DFT results

According to PBE, a film, in (11-20) orientation, of Al2CTe (thickness ≈ 7 Å, indices referred to the ordered cell, Se substituted for the outermost Te) has a mean distance to the nearest neighbour of 2.068 Å, a height between the outermost atoms of 6.204 Å and a distance from a replaced site to the nearest atom of the rest of the film of 2.376 Å.

According to PBEsol, the (010) surface plane of TiTa2NbO8 (space group Imm2) (10.3 Å thick layer) has a mean distance to the nearest neighbour of 1.935 Å, a distance between the film's outermost nuclei of 9.473 Å and a shortest distance between two atoms of 1.818 Å.

According to PBE, an isolated sheet of ordered Sr0.75Ca0.25CdBr4 has a mean distance to the nearest neighbour of 2.864 Å, a height between the outermost atoms of 3.263 Å, a lattice constant a of 14.79 Å, a lattice constant b of 17.11 Å, a mean distance from Ca to its 6 nearest neighbours of 2.928 Å and a mean distance from Sr to its 6 nearest neighbours of 3.056 Å.

According to PBE, the (10-10) surface plane of Pb2CGe (space group P6_3mc) (7.1 Å thick layer) has a mean distance to the nearest neighbour of 2.439 Å, a distance between the film's outermost nuclei of 6.090 Å and a shortest distance between two atoms of 2.193 Å.

At the PBE level, the (110) surface plane of ordered W0.5Mo0.5Ge0.5Si1.5 (space group P4mm) (9.2 Å thick layer) shows a mean distance to the nearest neighbour of 2.542 Å, a distance between the film's outermost nuclei of 7.305 Å and a shortest distance between two atoms of 2.472 Å.

According to PBE, the (100) surface plane of TiSiO4 (space group Pmn2_1) (5.7 Å thick layer) has a mean distance to the nearest neighbour of 1.706 Å, a distance between the film's outermost nuclei of 5.632 Å and a shortest distance between two atoms of 1.644 Å.

According to PBEsol, the (110) surface plane of α-CsCl (14.4 Å thick layer) has a mean distance to the nearest neighbour of 3.483 Å, a distance between the film's outermost nuclei of 11.41 Å and a shortest distance between two atoms of 3.470 Å.

At the PBEsol level, the (001) surface plane of 3C-Ag (4.1 Å thick layer) shows a mean distance to the nearest neighbour of 2.827 Å, a distance between the film's outermost nuclei of 1.972 Å and a shortest distance between two atoms of 2.827 Å.